First-principles data

Calculations on Ti6Al3CN2 [C2/m] (in the unit cell of Hf6Al3CN2) with PBEsol yield a lowest optical phonon at the zone centre (negative if imaginary) of 127.8 cm⁻¹.